Compound & System & Theory & Remark & Result \\
\hline
Al(N(CH3)2)3 adsorbed on Al-terminated D023-ZrAl3(110) & - & detailed balance with unit sticking on rev-vdW-DF2 & this method missed its lab check on binding energies & log10 of the desorption rate constant in s⁻¹ (200 °C) -10.4; log10 of the desorption rate constant in s⁻¹ (300 °C) -5.2; log10 of the desorption rate constant in s⁻¹ (400 °C) -1.5 \\
SiH3F adsorbed on Si-terminated ZrSi2(021) (axes c < a < b) & - & detailed balance with unit sticking on r²SCAN+rVV10//rev-vdW-DF2 & the same calculation in rev-vdW-DF2 missed its lab check on binding energies & log10 of the desorption rate constant in s⁻¹ (200 °C) 10.8; log10 of the desorption rate constant in s⁻¹ (300 °C) 11.6; log10 of the desorption rate constant in s⁻¹ (400 °C) 12.1 \\
Al(C₂H₅)₂Cl on Al-terminated RuAl(100) & - & detailed balance with unit sticking on r²SCAN+rVV10//rev-vdW-DF2 & the same calculation in rev-vdW-DF2 missed its lab check on binding energies & log10 of the desorption rate constant in s⁻¹ (300 °C) 0.5 \\
CH3OH adsorbed on Al/Cu-terminated θ-CuAl2(101) & - & detailed balance with unit sticking on r²SCAN+rVV10//rev-vdW-DF2 & the same calculation in rev-vdW-DF2 missed its lab check on binding energies & log10 of the desorption rate constant in s⁻¹ (200 °C) 7.8; log10 of the desorption rate constant in s⁻¹ (300 °C) 9.1; log10 of the desorption rate constant in s⁻¹ (400 °C) 10.1 \\
CH₃CHO on the Al/Cu-terminated η2-CuAl(001) surface, with a the longest and b the shortest cell axis & - & detailed balance with unit sticking on optB88-vdW//rev-vdW-DF2 & the same calculation in rev-vdW-DF2 missed its lab check on binding energies & log10 of the desorption rate constant in s⁻¹ (200 °C) -4.0; log10 of the desorption rate constant in s⁻¹ (300 °C) -0.3; log10 of the desorption rate constant in s⁻¹ (400 °C) 2.3 \\
BHCl2 adsorbed on Rh(100) & - & detailed balance with unit sticking on optB88-vdW//rev-vdW-DF2 & the same calculation in rev-vdW-DF2 missed its lab check on binding energies & log10 of the desorption rate constant in s⁻¹ (200 °C) -3.1; log10 of the desorption rate constant in s⁻¹ (300 °C) 0.3; log10 of the desorption rate constant in s⁻¹ (400 °C) 2.6 \\
Al(EtCp)Cl2 adsorbed on Al-terminated NiAl(100) & - & detailed balance with unit sticking on optB88-vdW//rev-vdW-DF2 & the same calculation in rev-vdW-DF2 missed its lab check on binding energies; an adsorbate's ring lies on the surface, and has nearly left its metal & log10 of the desorption rate constant in s⁻¹ (200 °C) -17.7; log10 of the desorption rate constant in s⁻¹ (300 °C) -11.4; log10 of the desorption rate constant in s⁻¹ (400 °C) -7.0 \\
CH₃CCH(ads) on Ir(100) & - & detailed balance with unit sticking on r²SCAN+rVV10//rev-vdW-DF2 & the same calculation in rev-vdW-DF2 missed its lab check on binding energies & log10 of the desorption rate constant in s⁻¹ (200 °C) -24.6; log10 of the desorption rate constant in s⁻¹ (300 °C) -17.2; log10 of the desorption rate constant in s⁻¹ (400 °C) -12.1 \\
HMe-amd adsorbed on Co/Si-terminated CoSi2(110) & HMe-amd: N,N'-dimethylacetamidine & detailed balance with unit sticking on rev-vdW-DF2 & this method missed its lab check on binding energies & log10 of the desorption rate constant in s⁻¹ (200 °C) 0.3; log10 of the desorption rate constant in s⁻¹ (300 °C) 3.7; log10 of the desorption rate constant in s⁻¹ (400 °C) 6.0 \\
CO adsorbed on Al-terminated Ni2Al3(10-11) & - & detailed balance with unit sticking on optB88-vdW//rev-vdW-DF2 & the same calculation in rev-vdW-DF2 missed its lab check on binding energies & log10 of the desorption rate constant in s⁻¹ (200 °C) 1.9; log10 of the desorption rate constant in s⁻¹ (300 °C) 4.5; log10 of the desorption rate constant in s⁻¹ (400 °C) 6.3 \\
Zn(C2H5)F adsorbed on Pt(111) & - & detailed balance with unit sticking on optB88-vdW//rev-vdW-DF2 & the same calculation in rev-vdW-DF2 missed its lab check on binding energies & log10 of the desorption rate constant in s⁻¹ (200 °C) 3.6; log10 of the desorption rate constant in s⁻¹ (300 °C) 5.7; log10 of the desorption rate constant in s⁻¹ (400 °C) 7.2 \\